First-principles data

(001) IrPTe surface [Pbca, #61], d_slab = 6.1 Å by TASK => ionization potential (IP) 5.12 eV
(100) CuGdO₃ surface [Pnma, #62], d_slab = 12.5 Å by HSE06 hybrid DFT => ionization potential (IP) 6.68 eV
Hf2SSe3 [P2/m], sheet, 2 layers by DFT-LDA => ionization potential (IP) 5.82 eV
(100) SnKH surface [Ama2, #40], d_slab = 9.3 Å by sX-LDA => ionization potential (IP) 3.29 eV